Formula  Case  Functional  Remark  Energy of the final state relative to the neutral dangling bond alone, H2 in the gas and a hole at the valence edge of 4H-SiC [eV]
a C dangling bond (backed by three Si) near the interface of SiO2 on the polar faces of 4H-SiC  0.8 Å into the 4H-SiC from interface 2, the C face, (000-1), of 4H-SiC against SiO2, total charge +1, reaction: among the atoms of C-H + H in a bond of the channel, a step that breaks C-H and Si-H and forms C-H and C-Si  r²SCAN  one path at one site in one model; the products have a lower arrangement; the same calculation in HSE06 missed its lab check  -1.44